Calculated properties

crystal; case; method; remark; result
indium zinc oxide (amorphous, 2 In per 1 Zn); random O atom, pristine; r2SCAN with half a core hole; "such values missed their lab check; a learned potential made the glass"; "spectral center of mass of the oxygen K-edge XAS within 528–548 eV, after 1 eV broadening and alignment to the measured ZnO peak, mean over the 9 oxygen sites 4-fold coordinated by indium 538.34 eV; mean O K-edge absorption centroid energy of the 4 O atoms bonded to 1 In and 3 Zn (window 528–548 eV, broadening 1 eV, energy scale calibrated to the measured peak of ZnO) 538.71 eV"
amorphous phase of In-Ga-Zn-O with 3:1:1 cation stoichiometry; random O atom, pristine; r2SCAN with half a core hole; "such values missed their lab check; a learned potential made the glass"; "spectral center of mass of the oxygen K-edge XAS within 528–548 eV, after 1 eV broadening and alignment to the measured ZnO peak, mean over the 9 oxygen sites 3-fold coordinated by indium 538.38 eV; mean O K-edge absorption centroid energy of the 9 O atoms bonded to 3 In and 1 Ga (window 528–548 eV, broadening 1 eV, energy scale calibrated to the measured peak of ZnO) 538.70 eV; mean O K-edge absorption centroid energy of the 5 O atoms bonded to 3 In and 1 Zn (window 528–548 eV, broadening 1 eV, energy scale calibrated to the measured peak of ZnO) 538.40 eV; spectral center of mass of the oxygen K-edge XAS within 528–548 eV, after 1 eV broadening and alignment to the measured ZnO peak, mean over the 6 oxygen sites 4-fold coordinated by indium 538.31 eV"
amorphous phase of In-Ga-Zn-O with 1:3:2 cation stoichiometry; random O atom, pristine; r2SCAN with half a core hole; "such values missed their lab check; a learned potential made the glass"; "spectral center of mass of the oxygen K-edge XAS within 528–548 eV, after 1 eV broadening and alignment to the measured ZnO peak, mean over 64 sites 539.06 eV; centroid energy Ec of the O K-edge X-ray absorption spectrum (integration window 528–548 eV, 1 eV broadening, measured ZnO peak as energy calibrant, smallest value for 64 sites) 538.43 eV; O K-edge XANES centroid energy (max. of 64 sites, range 528–548 eV, broadening 1 eV, calibrated to the expt. ZnO peak) 539.71 eV; O K-edge centroid scatter (1σ, 64 sites) 0.28 eV; mean O K-edge absorption centroid energy of the 17 O atoms bonded to 2 Ga and 1 Zn (window 528–548 eV, broadening 1 eV, energy scale calibrated to the measured peak of ZnO) 539.18 eV; spectral center of mass of the oxygen K-edge XAS within 528–548 eV, after 1 eV broadening and alignment to the measured ZnO peak, mean over the 7 oxygen sites 3-fold coordinated by gallium 539.27 eV"
amorphous In-Zn oxide (In:Zn = 1:3); random O atom, defect-free; LAK with a full core hole on r2SCAN geometries; "such values missed their lab check; a learned potential made the glass"; "mean O K-edge absorption centroid energy of the 13 O atoms bonded to 2 In and 2 Zn (window 528–548 eV, broadening 1 eV, energy scale calibrated to the measured peak of ZnO) 538.33 eV; mean O K-edge absorption centroid energy of the 4 O atoms bonded to 3 In and 1 Zn (window 528–548 eV, broadening 1 eV, energy scale calibrated to the measured peak of ZnO) 538.32 eV; mean O K-edge absorption centroid energy of the 22 O atoms bonded to 1 In and 3 Zn (window 528–548 eV, broadening 1 eV, energy scale calibrated to the measured peak of ZnO) 538.50 eV; spectral center of mass of the oxygen K-edge XAS within 528–548 eV, after 1 eV broadening and alignment to the measured ZnO peak, mean over the 9 oxygen sites 4-fold coordinated by zinc 538.61 eV"
amorphous phase of In-Ga-Zn-O with 10:1:1 cation stoichiometry; O atom (of those within 4 Å) whose 1s level changes most at an O vacancy (charge +2); LAK with a full core hole on r2SCAN geometries; "such values missed their lab check; a learned potential made the glass; some sites aren't minima in HSE06; some sites include a lasting rearrangement of the glass"; "E_centroid (O K-edge XAS, 528–548 eV, 1 eV broadening, calibrated to expt. ZnO peak, avg. of the 3 sites bonded to 2 In + 1 Ga + 1 Zn) 538.26 eV; spectral center of mass of the oxygen K-edge XAS within 528–548 eV, after 1 eV broadening and alignment to the measured ZnO peak, mean over the 6 oxygen sites 3-fold coordinated by indium 538.42 eV; mean O K-edge absorption centroid energy of the 8 O atoms bonded to 3 In and 1 Zn (window 528–548 eV, broadening 1 eV, energy scale calibrated to the measured peak of ZnO) 538.01 eV; spectral center of mass of the oxygen K-edge XAS within 528–548 eV, after 1 eV broadening and alignment to the measured ZnO peak, mean over the 10 oxygen sites 4-fold coordinated by indium 538.10 eV; average defect-induced shift in the oxygen K-edge absorption onset over 33 sites, each referenced to the same atom without the defect -0.25 eV; O K-edge absorption onset shift relative to the same atom without the defect, minimum over 33 sites -1.20 eV"